First-principles data

As2 Ba2 Mn1 O8 (space group P1̄), tin dopant on an arsenic site, 1 in 4
functional: HISS
calculated widest DOS gap near the Fermi level EF: 3.239 eV
calculated energy separation between the highest filled and lowest empty states: 3.239 eV
net magnetic moment of the simulation cell (spin only): 9 Bohr magnetons
max. atomic spin moment ms: 4.324 Bohr magnetons

Pb3 S1 Se5 Sn3 (space group P3m1)
functional: HSE06
calculated widest DOS gap near the Fermi level EF: 0.403 eV
calculated energy separation between the highest filled and lowest empty states: 0.403 eV

Mn1 Ni1 S4, phosphorus dopant on a sulfur site (next to 1 Mn and 2 Ni) in a sheet, 1 in 24
functional: HSE06
remark: doubtful
calculated widest DOS gap near the Fermi level EF: 0.524 eV
calculated energy separation between the highest filled and lowest empty states: 0.524 eV

Ga1 In2 Se3 (space group C2/m)
functional: HSE03
calculated widest DOS gap near the Fermi level EF: 1.534 eV
calculated energy separation between the highest filled and lowest empty states: 1.534 eV